We ran HSE12s on Fe5NiPt4 (P4/mmm) (-0.75% uniaxial strain along [001]) and found that its density of states within about 0.2 eV of the Fermi level is 0.402 states/eV per atom, its spin polarisation near the Fermi level is -48.20 % and its largest spin moment on one atom is 3.557 μB.

When PdTa4 (Fmmm) is calculated with EAM (force field) (remark: doubtful: it relaxed to a cell whose proportions differ from the given one's by over 8%), the shear modulus (Hill average) is 55.38 GPa, the Young's modulus (Hill average) is 150.6 GPa, the Poisson's ratio (Hill average) is 0.360, the longitudinal speed of sound in a polycrystal is 4.031 km/s, the transverse speed of sound in a polycrystal is 1.886 km/s and the elastic Debye temperature is 242.5 K.

When MgInF5 (Immm) is calculated with HSE06+BSE, the binding energy of the lowest direct exciton is 2.108 eV, the energy of the lowest bright exciton is 4.552 eV, the onset of strong absorption (10 per μm) is 4.458 eV, the reflectance at 589 nm is 3.679 % and the refractive index at 589 nm is 1.475.

We ran MACE-MPA-0 (machine-learned potential) on CoHfSi2Ti (I-4m2) and found that its elastic constant C44 is 29.25 GPa and its Poisson's ratio (Hill average) is 0.406.

When AlPt5Ti4 (P4/mmm) (on the lattice of Ti4Ru5Al) is calculated with PBEsol+DMFT, the calculated band gap is 0.00 eV.

We ran DFT-PBEsol on Ag3Mn (P4/mmm) and found that its lattice constant a is 4.003 Å, its lattice constant c is 4.060 Å, its density is 9.664 g/cm³, its mean distance to the nearest neighbour is 2.830 Å, its shortest distance from Mn to its first shell of neighbours is 2.830 Å and its longest distance from Mn to its first shell of neighbours is 2.851 Å.

We ran PET-OMat-S (machine-learned potential) on AsCoCu (F-43m) and found that its bulk modulus is 118 GPa.

We ran DFT-PBEsol on MnO6Sr2W (P2_1/c) (+2.4% biaxial strain in the (100) plane, other dimensions held) (remark: not the ground state) and found that its mean electron effective mass is 0.76 electron masses.

When Bi2Mn6P (P-62m) (spins ferromagnetic) is calculated with DFT-r2SCAN (remark: doubtful: it relaxed to a cell whose proportions differ from the given one's by over 8%), the formation energy is -0.05 eV per atom.

We ran DFT (LDA) on SrCaPd2O6 (Amm2) and found that its hole mass (harmonic mean over directions) is 2.132 m_e.

We ran DFT-r2SCAN on As2CdRb4 (R-3m) (on the lattice of K4CdAs2) and found that its bulk modulus is 23 GPa.

When CCePRu2 (Cmcm) (+1.5% biaxial strain in the (001) plane) is calculated with DFT-r2SCAN (remark: doubtful: the average over energy may be far from the value at the Fermi level itself, and can even change the other way), the density of states within about 0.2 eV of the Fermi level is 1.089 states/eV per atom.

When O6Ta2Ti (Cm) is calculated with MACE-MPA-0 (machine-learned potential) (remark: without LO-TO splitting), the highest zone-center phonon frequency is 670 cm⁻¹.

We ran HISS+SOC on Pt4Sc3Zn2 (C2/m) and found that its volume is 16.8 Å³ per atom.

We ran PET-OMat-S (machine-learned potential) on MgPbSe2 (R-3m) (P-1 order with 50% unlike pairs) and found that its volume is 25.4 Å³ per atom.

When Al4AsInN4 (I-4) is calculated with DFT-HSE06, the volume is 13.2 Å³ per atom.